Simulation summary

We ran detailed balance with unit sticking on r2SCAN+rVV10//rev-vdW-DF2 on AlH₂(hfac) on Ru(0001) (hfac: hexafluoroacetylacetonate) (remark: the same calculation in rev-vdW-DF2 missed its lab check on binding energies; some starts fell apart, so it may be short-lived) and found that its log10(kd/s⁻¹) for desorption at 200 °C is -29.1, its log10(kd/s⁻¹) for desorption at 300 °C is -20.7 and its log10(kd/s⁻¹) for desorption at 400 °C is -14.8.
When Al(C2H5)3 adsorbed on Al-terminated RuAl(100) is calculated with detailed balance with unit sticking on rev-vdW-DF2 (remark: this method missed its lab check on binding energies), the log10(kd/s⁻¹) for desorption at 200 °C is 2.0, the log10(kd/s⁻¹) for desorption at 300 °C is 5.0 and the log10(kd/s⁻¹) for desorption at 400 °C is 7.1.
When AlH(CH₃)Br/γ-TiAl(110) (Al-terminated) is calculated with detailed balance with unit sticking on rev-vdW-DF2 (remark: this method missed its lab check on binding energies; some starts fell apart, so it may be short-lived), the log10(kd/s⁻¹) for desorption at 200 °C is -1.1, the log10(kd/s⁻¹) for desorption at 300 °C is 2.1 and the log10(kd/s⁻¹) for desorption at 400 °C is 4.4.
When Si/Ti-terminated Ti₅Si₃(0001) with adsorbed SiH₂Cl₂ is calculated with detailed balance with unit sticking on rev-vdW-DF2 (remark: this method missed its lab check on binding energies; the program warned about an electronic state; some starts fell apart, so it may be short-lived), the log10(kd/s⁻¹) for desorption at 200 °C is -10.9, the log10(kd/s⁻¹) for desorption at 300 °C is -6.0 and the log10(kd/s⁻¹) for desorption at 400 °C is -2.6.
When CH₃CH₂CH₃ on the (110) surface of molybdenum is calculated with detailed balance with unit sticking on rev-vdW-DF2 (remark: this method missed its lab check on binding energies), the log10(kd/s⁻¹) for desorption at 200 °C is 11.4, the log10(kd/s⁻¹) for desorption at 300 °C is 12.0 and the log10(kd/s⁻¹) for desorption at 400 °C is 12.4.
We ran detailed balance with unit sticking on RPBE//rev-vdW-DF2 on O₃ on the (111) surface of nickel (remark: the same calculation in rev-vdW-DF2 missed its lab check on binding energies; a stray imaginary mode, so a lower structure may lie near; some starts fell apart, so it may be short-lived) and found that its log10(kd/s⁻¹) for desorption at 200 °C is -4.5, its log10(kd/s⁻¹) for desorption at 300 °C is -0.9 and its log10(kd/s⁻¹) for desorption at 400 °C is 1.6.
When Al(EtCp)I2 adsorbed on Al/Co-terminated CoAl(110) is calculated with detailed balance with unit sticking on r2SCAN+rVV10//rev-vdW-DF2 (remark: the same calculation in rev-vdW-DF2 missed its lab check on binding energies; a bond is so stretched that an adsorbate may be little more than its pieces; some starts fell apart, so it may be short-lived; the slab's lower magnetic state isn't used), the log10(kd/s⁻¹) for desorption at 200 °C is -29.6, the log10(kd/s⁻¹) for desorption at 300 °C is -21.0 and the log10(kd/s⁻¹) for desorption at 400 °C is -14.9.
We ran detailed balance with unit sticking on rev-vdW-DF2 on CH₄ on Si-terminated C54-TiSi₂(111) (remark: this method missed its lab check on binding energies) and found that its log10(kd/s⁻¹) for desorption at 200 °C is 11.4, its log10(kd/s⁻¹) for desorption at 300 °C is 11.4 and its log10(kd/s⁻¹) for desorption at 400 °C is 11.4.
When CH₂CCHC(CH₂)OH on the Si-terminated PtSi(011) surface (axes b < a < c) is calculated with detailed balance with unit sticking on RPBE//rev-vdW-DF2 (remark: the same calculation in rev-vdW-DF2 missed its lab check on binding energies), the log10(kd/s⁻¹) for desorption at 200 °C is -1.6, the log10(kd/s⁻¹) for desorption at 300 °C is 1.9 and the log10(kd/s⁻¹) for desorption at 400 °C is 4.3.
When WI₃ adsorbed on Si-terminated t-WSi₂(112) is calculated with detailed balance with unit sticking on rev-vdW-DF2 (remark: this method missed its lab check on binding energies), the log10(kd/s⁻¹) for desorption at 200 °C is -45.2, the log10(kd/s⁻¹) for desorption at 300 °C is -34.1 and the log10(kd/s⁻¹) for desorption at 400 °C is -26.3.
We ran detailed balance with unit sticking on optB88-vdW//rev-vdW-DF2 on AlH2(dmap) adsorbed on Cu(111) (dmap: 1-dimethylamino-2-propoxide) (remark: the same calculation in rev-vdW-DF2 missed its lab check on binding energies; some starts fell apart, so it may be short-lived) and found that its log10(kd/s⁻¹) for desorption at 200 °C is 1.0, its log10(kd/s⁻¹) for desorption at 300 °C is 3.9 and its log10(kd/s⁻¹) for desorption at 400 °C is 5.9.
When the NO adsorbate on a Mo/Si-terminated (110) slab of tetragonal MoSi₂ is calculated with detailed balance with unit sticking on RPBE//rev-vdW-DF2 (remark: the same calculation in rev-vdW-DF2 missed its lab check on binding energies; some starts fell apart, so it may be short-lived), the log10(kd/s⁻¹) for desorption at 200 °C is -6.8, the log10(kd/s⁻¹) for desorption at 300 °C is -2.6 and the log10(kd/s⁻¹) for desorption at 400 °C is 0.3.
We ran detailed balance with unit sticking on optB88-vdW//rev-vdW-DF2 on HN(CH₃)₂ adsorbed on δ-Ni₂Si(100) (b < a < c setting) with Ni termination (remark: the same calculation in rev-vdW-DF2 missed its lab check on binding energies) and found that its log10(kd/s⁻¹) for desorption at 200 °C is 1.2, its log10(kd/s⁻¹) for desorption at 300 °C is 3.9 and its log10(kd/s⁻¹) for desorption at 400 °C is 5.7.
We ran detailed balance with unit sticking on optB88-vdW//rev-vdW-DF2 on SiH₂F₂ adsorbed on Si-terminated MnP-type RhSi(011) (axes b < a < c) (remark: the same calculation in rev-vdW-DF2 missed its lab check on binding energies; some starts fell apart, so it may be short-lived) and found that its log10(kd/s⁻¹) for desorption at 200 °C is 11.1, its log10(kd/s⁻¹) for desorption at 300 °C is 11.9 and its log10(kd/s⁻¹) for desorption at 400 °C is 12.5.
We ran detailed balance with unit sticking on r2SCAN+rVV10//rev-vdW-DF2 on adsorbed ScI₃ on Sc–Si-terminated ScSi(010) (lattice constants ordered c < a < b) (remark: the same calculation in rev-vdW-DF2 missed its lab check on binding energies) and found that its log10(kd/s⁻¹) for desorption at 200 °C is -28.5, its log10(kd/s⁻¹) for desorption at 300 °C is -20.5 and its log10(kd/s⁻¹) for desorption at 400 °C is -14.8.
When adsorbed Ir(C₂H₄)₂(acac) on the iridium (111) surface (acac: acetylacetonate) is calculated with detailed balance with unit sticking on rev-vdW-DF2 (remark: this method missed its lab check on binding energies), the log10(kd/s⁻¹) for desorption at 200 °C is -6.1, the log10(kd/s⁻¹) for desorption at 300 °C is -1.5 and the log10(kd/s⁻¹) for desorption at 400 °C is 1.6.
We ran detailed balance with unit sticking on optB88-vdW//rev-vdW-DF2 on Al(C2H5)2(hfac) adsorbed on Al-terminated θ-CuAl2(001) (hfac: hexafluoroacetylacetonate) (remark: the same calculation in rev-vdW-DF2 missed its lab check on binding energies) and found that its log10(kd/s⁻¹) for desorption at 200 °C is -9.6, its log10(kd/s⁻¹) for desorption at 300 °C is -4.4 and its log10(kd/s⁻¹) for desorption at 400 °C is -0.8.
When adsorbed HfBr₃ on the silicon-terminated (210) surface of HfSi (indexed with b < c < a) is calculated with detailed balance with unit sticking on r2SCAN+rVV10//rev-vdW-DF2 (remark: the same calculation in rev-vdW-DF2 missed its lab check on binding energies), the log10(kd/s⁻¹) for desorption at 200 °C is -25.3, the log10(kd/s⁻¹) for desorption at 300 °C is -17.8 and the log10(kd/s⁻¹) for desorption at 400 °C is -12.6.
We ran detailed balance with unit sticking on rev-vdW-DF2 on HCHO on Al-terminated Al₃Ti(110) (remark: this method missed its lab check on binding energies) and found that its log10(kd/s⁻¹) for desorption at 200 °C is 1.2, its log10(kd/s⁻¹) for desorption at 300 °C is 4.0 and its log10(kd/s⁻¹) for desorption at 400 °C is 5.9.
We ran detailed balance with unit sticking on r2SCAN+rVV10//rev-vdW-DF2 on Al(Me-amd)I2 on Al₃Sc(111) terminated by both Al and Sc (Me-amd: N,N'-dimethylacetamidinate) (remark: the same calculation in rev-vdW-DF2 missed its lab check on binding energies; an adsorbate has partly split; some starts fell apart, so it may be short-lived) and found that its log10(kd/s⁻¹) for desorption at 200 °C is -1.9, its log10(kd/s⁻¹) for desorption at 300 °C is 1.8 and its log10(kd/s⁻¹) for desorption at 400 °C is 4.3.
When CH2NH adsorbed on Co(0001) is calculated with detailed balance with unit sticking on rev-vdW-DF2 (remark: this method missed its lab check on binding energies), the log10(kd/s⁻¹) for desorption at 200 °C is 1.7, the log10(kd/s⁻¹) for desorption at 300 °C is 4.4 and the log10(kd/s⁻¹) for desorption at 400 °C is 6.3.
When Al/Ni-terminated NiAl(110) with adsorbed CH₂CCHCCH is calculated with detailed balance with unit sticking on RPBE//rev-vdW-DF2 (remark: the same calculation in rev-vdW-DF2 missed its lab check on binding energies), the log10(kd/s⁻¹) for desorption at 200 °C is 4.0, the log10(kd/s⁻¹) for desorption at 300 °C is 6.8 and the log10(kd/s⁻¹) for desorption at 400 °C is 8.7.
We ran detailed balance with unit sticking on r2SCAN+rVV10//rev-vdW-DF2 on SiH₂Cl₂ on Si-terminated TaSi₂(101̄2) (remark: the same calculation in rev-vdW-DF2 missed its lab check on binding energies; some starts fell apart, so it may be short-lived) and found that its log10(kd/s⁻¹) for desorption at 200 °C is 7.5, its log10(kd/s⁻¹) for desorption at 300 °C is 9.1 and its log10(kd/s⁻¹) for desorption at 400 °C is 10.2.
We ran detailed balance with unit sticking on rev-vdW-DF2 on CH₃F on Si-terminated Mo₃Si(110) (remark: this method missed its lab check on binding energies) and found that its log10(kd/s⁻¹) for desorption at 200 °C is 12.2, its log10(kd/s⁻¹) for desorption at 300 °C is 12.6 and its log10(kd/s⁻¹) for desorption at 400 °C is 12.8.